Nb3Zr2N5 (R-3m), under an applied pressure of 1.5 GPa
functional: r2SCAN
dilatation ΔV/V: -0.497 %

Al4YBN6 (P3m1), under an applied pressure of 12 GPa
functional: PBE
dilatation ΔV/V: -5.954 %

Al2Ru (I4/mmm), under an applied pressure of 15 GPa
functional: PBEsol
dilatation ΔV/V: -6.905 %

WPF (P-6m2), at 3 GPa
functional: PBE+D3(BJ)
dilatation ΔV/V: -4.314 %

NaScO2 (I41/amd), at 3 GPa
functional: PBEsol
dilatation ΔV/V: -2.325 %

SrAl2HfO6 (P4/mmm), at 15 GPa
functional: PBEsol
dilatation ΔV/V: -6.127 %

W2TaTiN4 (P3m1), under an applied pressure of 3 GPa
functional: PBE
dilatation ΔV/V: -1.223 %

FeB3N4 (P-6m2), under an applied pressure of 0.5 GPa
functional: PBE+D3(BJ)
dilatation ΔV/V: -1.580 %

Sn2LaKO6 (P4/mmm), under an applied pressure of 7.5 GPa
functional: r2SCAN
dilatation ΔV/V: -3.985 %

MoReSe4 (P-6m2), at 3 GPa
functional: PBE+D3(BJ)
dilatation ΔV/V: -4.648 %

ordered Hf0.5Zr0.5Cl3 (P312), under an applied pressure of 6 GPa
functional: PBE+D3(BJ)
dilatation ΔV/V: -13.91 %

ordered Ge0.3Si0.7 (R3m), under an applied pressure of 6 GPa
functional: PBE
dilatation ΔV/V: -6.267 %

Ni2Co2RuSi10 (I4mm), under an applied pressure of 8 GPa
functional: PBEsol
dilatation ΔV/V: -3.964 %

AlZnScC2 (P-4m2), under an applied pressure of 4.5 GPa
functional: PBEsol
dilatation ΔV/V: -3.285 %

ReMo2TiTe8 (P-6m2), under an applied pressure of 1 GPa
functional: rev-vdW-DF2
dilatation ΔV/V: -2.700 %

T′-phase CuPr2O4, under an applied pressure of 5 GPa
functional: PBE
dilatation ΔV/V: -3.322 %